Computed values

- zinc-blende carborundum, gallium incorporated on the silicon sublattice, 3C polytype, charge 0, spin 1/2, about C3v symmetry, nucleus: C with 4 Si at 1.88 to 1.89 Å, 6.31 Å from the atom with the most spin, mean of 3 alike: HSE06 isotropic ¹³C hyperfine coupling a 2.17 MHz, axial ¹³C hyperfine coupling b (A∥ = a + 2b) 1.76 MHz, net spin on the atom (in its Voronoi cell) 0.015 electrons, net s spin on the atom (in its PAW sphere) 0.001 electrons, net p spin on the atom (in its PAW sphere) 0.010 electrons
- atomic O adsorbed on Mo(321) precovered with 10.8 O per nm², 1.67 nm² cell: RPBE//rev-vdW-DF2 (remark: the same calculation in rev-vdW-DF2 missed its lab check on clean surfaces; the clean surface's cell may differ in width) change in adsorption energy from the clean surface (positive if weaker) 0.84 eV
- amorphous ternary oxide containing indium and gallium in a mole ratio of 1 to 5, O atom (bonded to 1 In and 2 Ga; 3.96 Å from the defect) at an O vacancy with one H 4.1 Å away (charge +1; as H on metal; the missing O was bonded to 3 Ga; the metals nearest to the vacant site are Ga at 2.2 Å, Ga at 2.6 Å, Ga at 2.9 Å, Ga at 3.1 Å and Ga at 3.1 Å): LAK on r²SCAN geometries (remark: such values missed their lab check; a learned potential made the glass) quadrupole coupling C_Q of ¹⁷O 5.15 MHz
- amorphous ternary oxide containing gallium and zinc in a mole ratio of 1 to 2, O atom (bonded to 1 Ga and 3 Zn at 1.91 to 2.06 Å), defect-free, quenched sample 6: r²SCAN with semicore states (remark: such values missed their lab check; a learned potential made the glass; the sign means little, as η is near 1) quadrupole coupling C_Q of ¹⁷O 1.62 MHz
- hydroxylated β-Ga2O3(010), with 5.8 terminal OH and 5.8 bridging OH per nm², surface O atom (bonded to H and Ga, and to Ga of the adsorbate; 0.3 Å below the adsorbate-free surface's top heavy atom) beside the adsorbed product of the step O-GaMe2* + N2O → O-GaMe(OMe)* + N2 (earlier: GaMe3 binds at O-H and loses Me as CH4), coverage 0.73 per nm²: PBEsol ΔSCF on r²SCAN+rVV10 geometries (remark: its lab check passed, but had no case like this; the product may have lower forms) core-level O 1s binding energy (from the vacuum level of the adsorbate-free surface, calibrated to one measured line) 537.78 eV, core-level O 1s binding-energy shift (relative to the substrate's own line) 2.01 eV
- WO3 (amorphous), one He atom: transition-state theory on r²SCAN+rVV10 (remark: not checked against measurements; a learned potential made the glass; its cells are open ones, with large voids; may be far too high, as there is hardly a barrier; uncertain by an order of magnitude or more; a real film may be far more permeable; in some cells the top is approximate, as no saddle converged, or the barrier is only a lower bound for its path, or a lower path may be missing) log10 of the permeability in mol/(m s Pa) (dilute gas, 25 °C, median over 3 cells) -11.8, log10 of the permeability in mol/(m s Pa) (dilute gas, 200 °C, median over 3 cells) -11.8, log10 of the permeability in mol/(m s Pa) (dilute gas, 400 °C, median over 3 cells) -11.8
- layered hexagonal GaN co-doped with 8.33 cat% Ca and 8.33 cat% Si, held flat, clamped to the wurtzite phase's (0001) plane at -2% biaxial strain, one quasi-random Ga40Ca4Si4N48 cell: r²SCAN (remark: not checked against measurements) lattice constant a 3.144 Å, lattice constant c 5.583 Å
- wurtzite ZnO (P63mc), Na on Zn's site next to a vacancy of O, charge 0, spin 1/2, about Cs symmetry, nucleus: Zn with 3 O at 1.93 Å, 3.36 Å from the atom with the most spin: PBEsol on HSE06 geometries (remark: this charge is never the stable one; the isotropic part lacks core polarization) isotropic ⁶⁷Zn hyperfine coupling a 60.5 MHz, axial ⁶⁷Zn hyperfine coupling b (A∥ = a + 2b) 4.89 MHz
- zinc-blende cadmium(II) telluride, oxygen incorporated on the tellurium sublattice: DD-RSH-CAM (remark: a charge may not be stable) highest stable charge 0.00 e, lowest stable charge -1 e
- hydroxylated α-quartz SiO2(0001) (9.7 geminal silanols/nm²), etch step (*O)2SiCl2 + HCl(g) → (*O)SiCl3 + *OH (HCl breaking the Si-O back bond), 1.44 nm² cell: HSE06-D3(BJ)//r²SCAN+rVV10 theoretical gap of the thin slab with its surface states (before the step) 7.43 eV, highest occupied level of the slab (before the step, relative to vacuum) -9.07 eV, lowest unoccupied level of the slab (before the step, relative to vacuum) -1.65 eV, theoretical gap of the thin slab with its surface states (with the products adsorbed) 7.28 eV
- monoclinic zirconium(IV) oxide (P21/c), defect pair of tantalum incorporated on the zirconium sublattice and a hydrogen interstitial, charge -1, spin 1/2, about C1 symmetry, nucleus: Ta with 1 H at 1.81 Å and 7 O at 2.07 to 2.32 Å, part of the defect and with the most spin: PBEsol on HSE06 geometries (remark: transition-metal guests' couplings missed their lab check; the orbital term is left out, and may be large; the isotropic part lacks core polarization) axial ¹⁸¹Ta hyperfine coupling b (A∥ = a + 2b) -51.2 MHz
- H-covered Co(0001) at a coverage of 19.0 H atoms/nm², starting from the clean surface, reaction H(g) → H(surface), 0.63 nm² cell: rev-vdW-DF2//r²SCAN+rVV10 (remark: r2SCAN+rVV10 missed its lab check; its electronic state is in doubt) mean reaction energy (from zero up to this coverage) -2.89 eV
- adsorbate-free Al(111), surface Al atom (bonded to 9 Al, and to O of the adsorbate; level with the adsorbate-free surface's top heavy atom; one of 2 alike) beside reacted NO (split into N (on Al) and O (on Al)), coverage 0.91 per nm²: r²SCAN ΔSCF on r²SCAN+rVV10 geometries (remark: its lab check passed, but had no case like this; other products may be lower) core-level Al 2p3/2 binding energy (from the Fermi level, calibrated to one measured line) 73.06 eV, core-level Al 2p3/2 binding-energy shift (relative to the substrate's own line) 0.41 eV, initial-state part of the Al 2p3/2 shift (relative to the substrate's own line) 0.32 eV, final-state (screening) part of the Al 2p3/2 shift (relative to the substrate's own line) 0.09 eV
- β-Si3N4(0001) (NH2: 6.0/nm², NH: 6.0/nm²), reaction Si-N-H* + WF6 → Si-N-WF5* + HF (next cycle's ligand exchange; following N-H* + SiCl4 → N-SiCl3* + HCl and then N-SiCl3* + NH3 → N-SiCl2(NH2)* + HCl and then N-SiCl2(NH2)* + NH3 → N-SiCl(NH2)2* + HCl and then N-SiCl(NH2)2* + NH3 → N-Si(NH2)3* + HCl; the grafted Si is bonded to one NH of the surface), 1.50 nm² cell: r²SCAN+rVV10 (remark: not checked against measurements) adsorption energy before reaction (negative if bound) -1.21 eV, reaction energy (from the separated reactants to the separated products) 0.03 eV, reaction energy (from the separated reactants to the adsorbed products, before desorption) -0.50 eV, desorption energy of the gaseous product 0.52 eV
- Cl segregant at the Σ3 (111)[1-10] STGB in bcc W, substituting for W 1.3 Å from the boundary plane, one solute atom per 0.70 nm²: r²SCAN (remark: this method missed its lab check) segregation energy from a substitutional site in bulk W (negative if bound) -2.07 eV
- Ni-doped Σ9 (114)[1-10] symmetric tilt grain boundary in fcc Rh, substituting for Rh, 0.82 solute atoms per nm²: r²SCAN shortest Ni-Rh distance 2.51 Å, Bader charge of the Ni solute 0.22 e, expansion normal to the boundary, relative to the clean one -0.01 Å
- H elimination from adsorbed SiH3Cl to adsorbed SiH2Cl on Si-terminated PtSi(011) (lattice axes b < a < c) carrying 17.7 Pt/nm², 1.58 nm² cell: harmonic transition-state theory on optB88-vdW//rev-vdW-DF2 (remark: the same calculation in rev-vdW-DF2 missed its lab check on clean surfaces' barriers; an adsorbed state may be short-lived; the path may rise further; only an estimate, as no saddle converged; further bonds break past the saddle) log10 of the backward rate constant in s⁻¹ (300 °C, per site at unit coverages) 2.8
- thermal ALD of CuAl2 on Al/Cu-terminated θ-CuAl2(101) from [Cu(iPr-amd)]2, then AlI3, then H2, doses: 10 Pa for 2 s then 100 Pa for 10 s then 100 Pa for 10 s, with 5 s purges, iPr-amd: N,N'-diisopropylacetamidinate: a mean-field microkinetic model on r²SCAN+rVV10//rev-vdW-DF2 (worse than guessing on published processes) (remark: this model missed its lab check; growth from the precursor alone may be false; the precursor already loosens a ligand as it lands; the model has no sink for the precursor's carbon, so any that stays limits growth; saturation is unsure, as dense layers rebuild the surface; no growth of CuAl2; that may be false, as this functional puts deposition too far uphill; not yet steady) net Al growth per cycle (200 °C) 0.00 atoms/nm², net Cu growth per cycle (200 °C) 0.14 atoms/nm²
- H2S-covered zinc-blende ZnS(110) (one molecule per topmost Zn, degree of dissociation into SH and H equal to 1/3), band of the free S-H stretch of hydrogen-bonded SH2 bonded to Zn (one mode per cell) at the reacting site before the step S-H* + HfCl4 → S-HfCl3* + HCl, 1.2 nm² cell: PBEsol harmonic wavenumber 2574 cm-1
- tetragonal polymorph of HfO2 (P42/nmc) with titanium replacing 12.5% of the host cations, clamped to the polar phase's (111) plane at -2% biaxial strain, in its own lowest orientation, one quasi-random Hf28Ti4O64 cell: r²SCAN (remark: the same calculation in r2SCAN+rVV10 missed its lab check; the tetragonal cell is distorted, and is tetragonal only on average) energy relative to the polar Pca21 film 7.1 meV per formula unit
- wurtzite gallium mononitride (P63mc), defect pair of fluorine incorporated on the nitrogen sublattice and manganese incorporated on the gallium sublattice, charge +2, spin 2, about Cs symmetry, nucleus: Ga with 4 N at 1.94 to 1.97 Å, 3.3 Å from the atom with the most spin: HSE06 quadrupole coupling eQVzz/h of ⁶⁹Ga 6.73 MHz, field-gradient asymmetry η 0.55, net spin on the atom (in its Voronoi cell) 0.008 electrons, net s spin on the atom (in its PAW sphere) 0.004 electrons, net p spin on the atom (in its PAW sphere) 0.005 electrons
- hydroxylated rutile SnO2(110) (OH_t 4.7 nm⁻², OH_br 4.7 nm⁻²), Zn atom (in C2H5Zn; bonded to C, and to 2 O of the surface) of the adsorbed product of the step O-H* + ZnEt2 → O-ZnEt* + C2H6, coverage 0.78 per nm²: r²SCAN+rVV10 (remark: the product may have lower forms) bond length Zn-C 1.94 Å, shortest bond length Zn-O (to the surface) 1.97 Å, longest bond length Zn-O (to the surface) 1.98 Å, height above the adsorbate-free surface's top heavy atom 0.8 Å
- (0001)-oriented α-Al2O3 with a hydroxylated surface, 15.3 bridge-bonded OH per nm², reaction O-AlBr2* + H2O → O-AlBr(OH)* + HBr (co-reactant's ligand exchange; following O-H* + AlBr3 → O-AlBr2* + HBr; the grafted Al is bonded to one O and two OH of the surface), 1.37 nm² cell: ωB97M-V//r²SCAN+rVV10 (remark: not checked against measurements) adsorption energy before reaction (negative if bound) -0.74 eV
- germanium-doped AlAs (F-43m) with a dopant concentration of 3.4×10²⁰ atoms/cm³ (1.56% of the aluminum replaced), periodic array of neutral dopants, at the undoped r2SCAN lattice, no spin-orbit coupling: TASK on r²SCAN geometries (remark: not checked against measurements) theoretical mean energy of the minority-spin Ge s level in the gap (above the valence band edge) 2.39 eV, theoretical bottom of the minority-spin Ge s level in the gap (above the valence band edge) 2.15 eV, theoretical top of the minority-spin Ge s level in the gap (above the valence band edge) 2.46 eV, filling of the minority-spin Ge s level in the gap 2 %, share on Ge of the minority-spin Ge s level in the gap 32 %